## Al₂B₄AsP₃Sb₂ (Cm)
DFT-HSE06 results
density: 4.138 g/cm³
mean distance to the nearest neighbour: 2.122 Å
lattice constant a: 19.07 Å
lattice constant b: 3.616 Å
lattice constant c: 6.266 Å
β of the conventional cell: 109.2 °

## calcium indate (CaIn₂O₄) (Fd3̄m)
PET-MAD-S 1.6 (machine-learned potential) results
volume: 14 Å³ per atom

## AlGeP (Cm)
MACE-MPA-0 (machine-learned potential) results
volume: 22 Å³ per atom

## stannite copper cadmium germanium selenide
PET-OMat-S+D3(BJ) (machine-learned potential) results
energy of formation: -0.3 eV per atom

## Sr₂AgCuS₄ (C2/m)
DFT-r2SCAN results
remark: without LO-TO splitting
top optical phonon: 308 cm⁻¹

## Cs₃Bi₃SeS₅ (Cm)
PET-OMAD-S (machine-learned potential) results
transverse speed of sound in a polycrystal: 1.814 km/s
elastic Debye temperature: 193.2 K

## Ti₄NO (P2/m)
DFT-r2SCAN results
volume: 12 Å³ per atom

## Nb₂PdSi₂ (Immm), uniaxial strain ∥ [100]: -0.75%
DFT-HSE06 results
lowest optical phonon at the zone centre (negative if imaginary): 99.97 cm⁻¹

## LuCoIrGe₂ (I4̄m2)
DFT-HSE06 results
density of states within about 0.2 eV of the Fermi level: 0.223 states/eV per atom

## ordered Al₀.₇₅In₀.₂₅Te (Pm3̄m)
DFT-HSE06 results
energy of formation: -0.2 eV per atom

## ZrFe₃Co₂ (Imm2)
DFT (LDA) results
volume: 12 Å³ per atom

## SrIrAs (P6₃/mmc)
DFT (LDA) results
density of states within about 0.2 eV of the Fermi level: 0.769 states/eV per atom